monoclinic hafnia (space group P21/c), F replacing O next to Si replacing Hf, charge 0, spin 1/2, on the O site with 3 Hf at a mean 2.08 Å, about C1 symmetry, nucleus: O with 1 Si at 1.68 Å and 2 Hf at 2.10 to 2.18 Å, 1.68 Å from the atom with the most spin by r2SCAN on HSE06 geometries (remark: in a test radical the isotropic part was over 25% off the all-electron value) → isotropic ¹⁷O hyperfine coupling a -47.7 MHz, axial ¹⁷O hyperfine coupling b (A∥ = a + 2b) -7.74 MHz